| formula | space group | case | method | remark | result | experiment |
|---|---|---|---|---|---|---|
| Ba2Bi2O2Se3 | C2/m | at 600 K | r²SCAN+rVV10 | - | phonon thermal conductivity along the a axis 0.60 W/m·K; lattice thermal conductivity along the b axis 1.3 W/m·K; lattice thermal conductivity along the c axis 0.57 W/m·K | - |
| magnesium zinc telluride MgZn2Te3 | Cc | temp. 300 K | r²SCAN+rVV10 | - | phonon thermal conductivity along the a axis 12 W/m·K; lattice thermal conductivity along the b axis 11 W/m·K; lattice thermal conductivity along the c axis 12 W/m·K | - |
| CsHoCoSe3 | Cmcm | at 600 K | r²SCAN+rVV10 | - | phonon thermal conductivity 0.81 W/m·K; monoisotopic lattice thermal conductivity 0.81 W/m·K; lattice thermal conductivity κL for 100 nm grains 0.70 W/m·K; thermal diffusivity of the lattice 0.57 mm²/s; ρc_v 1.42 MJ/(m³ K); mode-heat-capacity-weighted average anharmonic linewidth as a percentage of frequency 4.0 | - |
| Zn2Sn2SbAs3 | C2 | temp. 600 K | r²SCAN+rVV10 | - | phonon thermal conductivity along the a axis 6.0 W/m·K; lattice thermal conductivity along the b axis 5.6 W/m·K; lattice thermal conductivity along the c axis 6.0 W/m·K | - |
| calcium copper oxide CaCu2O4 | Pmna | temp. 600 K | DFT-r2SCAN | - | phonon thermal conductivity along the a axis 6.4 W/m·K; lattice thermal conductivity along the b axis 2.2 W/m·K; lattice thermal conductivity along the c axis 4.5 W/m·K | - |
| CaMgSiO4 olivine | - | temp. 300 K | DFT-r2SCAN | - | phonon thermal conductivity 6.8 W/m·K; monoisotopic lattice thermal conductivity 7.0 W/m·K; lattice thermal conductivity κL for 100 nm grains 4.9 W/m·K; thermal diffusivity of the lattice 2.9 mm²/s; ρc_v 2.37 MJ/(m³ K); mode-heat-capacity-weighted average anharmonic linewidth as a percentage of frequency 1.5 | thermal conductivity = 3.18 W/(m K) (monticellite, 298 K) |
| 2H-CuAlO2 | P63/mmc | at 300 K | DFT-r2SCAN | - | phonon thermal conductivity along the a axis 56 W/m·K; lattice thermal conductivity along the b axis 56 W/m·K; lattice thermal conductivity along the c axis 81 W/m·K | CuAlO2 (delafossite, R-3m): thermal conductivity = 3.5 W/(m K) (298 K, bulk material) |
| alabandite (MnS) | - | temp. 300 K | DFT-r2SCAN | These force constants put the top of the spectrum at 303 cm⁻¹, where frozen waves give 320, so the fit is doubtful | phonon thermal conductivity 5.9 W/m·K; monoisotopic lattice thermal conductivity 5.9 W/m·K; lattice thermal conductivity κL for 100 nm grains 3.3 W/m·K; thermal diffusivity of the lattice 2.6 mm²/s; ρc_v 2.25 MJ/(m³ K); mode-heat-capacity-weighted average anharmonic linewidth as a percentage of frequency 6.6 | - |
| rhombohedral NdAl3(BO3)4 | - | temp. 300 K | DFT-r2SCAN | - | phonon thermal conductivity 10 W/m·K; monoisotopic lattice thermal conductivity 10 W/m·K; lattice thermal conductivity κL for 100 nm grains 7.5 W/m·K; thermal diffusivity of the lattice 3.8 mm²/s; ρc_v 2.65 MJ/(m³ K); mode-heat-capacity-weighted average anharmonic linewidth as a percentage of frequency 1.0 | - |
| Sr3Mo2N6 | Imm2 | at 300 K | DFT-r2SCAN | - | phonon thermal conductivity along the a axis 9.2 W/m·K; lattice thermal conductivity along the b axis 4.3 W/m·K; lattice thermal conductivity along the c axis 5.0 W/m·K | - |
| palladium zirconium fluoride PdZrF6 | P-31c | temp. 300 K | DFT-r2SCAN | - | phonon thermal conductivity 2.6 W/m·K; monoisotopic lattice thermal conductivity 2.6 W/m·K; lattice thermal conductivity κL for 100 nm grains 2.2 W/m·K; thermal diffusivity of the lattice 1.1 mm²/s; ρc_v 2.44 MJ/(m³ K); mode-heat-capacity-weighted average anharmonic linewidth as a percentage of frequency 3.8 | - |
| Ba2Ag(BO3)2 | C2/m | temp. 600 K | DFT-r2SCAN | - | phonon thermal conductivity along the a axis 0.96 W/m·K; lattice thermal conductivity along the b axis 2.1 W/m·K; lattice thermal conductivity along the c axis 1.5 W/m·K | - |